Computed values

r2SCAN gives BaCa5ZrO8 (Immm) a CBM effective mass of 0.71 m0.